r2SCAN gives MgZr3N4 in Pm-3m an enthalpy of formation of -1.81 eV atom⁻¹.
HSEsol gives Bi2Ca2O5 in P21/m an enthalpy of formation of -2.02 eV atom⁻¹.
r²SCAN+rVV10 gives CuPdCa in Imma an enthalpy of formation of -0.47 eV atom⁻¹.
r2SCAN predicts that Ti6O7 in C2/m has an enthalpy of formation of -2.91 eV atom⁻¹.
r2SCAN predicts that Al4CdAs4S in R3m has an enthalpy of formation of -0.68 eV atom⁻¹.
r2SCAN gives In3ZnAg6 in P21/m an enthalpy of formation of -0.03 eV atom⁻¹.
revTPSS gives Al12W in Im-3 an enthalpy of formation of -0.06 eV atom⁻¹.
r²SCAN+rVV10 gives zirconium tungstate in P-3m1 an enthalpy of formation of -2.65 eV atom⁻¹.
r2SCAN gives Ir4TaMg3 in Im-3m an enthalpy of formation of -0.57 eV atom⁻¹.
r2SCAN gives SnBa2 in Pnma an enthalpy of formation of -0.77 eV atom⁻¹.
r²SCAN+rVV10 predicts that NdSmTe3 in Pnma has an enthalpy of formation of -1.74 eV atom⁻¹.
r2SCAN gives cubic pyrochlore scandium pyrogermanate an enthalpy of formation of -2.77 eV atom⁻¹.